Crystal & Space group & Theory & Computed direct band gap [eV] & experiment \\
\hline
AsB8P6Sb & #38 & evGW0@PBEsol & 1.689 & - \\
alpha-P2Zn3 & - & HSE06 & 1.159 & band gap 1.5 eV \\